Calculations on Ba3AlHO4 [Pnma, #62] with HSE06 hybrid DFT yield an electronic contribution to the dielectric constant of 3.55, a refractive index n of 1.88, a linear birefringence of 0.025, a R (below Eg) of 0.094 and an electronic polarisability of 17.0 Å³ per formula unit.
Calculations on Cs2LiAsO4 [Cmc2_1, #36] with r2SCAN meta-GGA yield a highest polar LO phonon frequency of 852 cm^-1.
With r2SCAN meta-GGA, we obtain for BaNbO2N [P4mm, #99] (temperature: 600 K) a frequency at which the normalised accumulated lattice thermal conductivity reaches 50% of 83 cm^-1 and a frequency at which the normalised accumulated lattice thermal conductivity reaches 90% of 383 cm^-1.
With r2SCAN meta-GGA, we obtain for scotlandite (lead sulfite) a √⟨u_a²⟩ of Pb at 298 K of 0.120 Å, an rms displacement of Pb along the b axis at 298 K of 0.130 Å, a root-mean-square displacement of lead along the c axis at 298 K of 0.121 Å, a √⟨u_a²⟩ of S at 298 K of 0.091 Å, an rms displacement of S along the b axis at 298 K of 0.105 Å and a root-mean-square displacement of sulfur along the c axis at 298 K of 0.096 Å.